monoclinic La8P4Se3 [C2/m] / HSE / E_form -1.89 eV atom⁻¹
Ni4ZrTi3 [I4/mmm] / r²SCAN / E_form -0.34 eV atom⁻¹
monoclinic Cd2BaCs2Te4 [C2/m] / SCAN+rVV10 (remark: doubtful: it includes the strain energy of another functional's geometry) / E_form -1.13 eV atom⁻¹
PtO2 [Pa-3] / MACE-MPA-0 (machine-learned potential) / E_form -0.56 eV atom⁻¹ [experimental value: PtO2 (phase not stated): formation enthalpy = -133.98 kJ/mol (298 K)]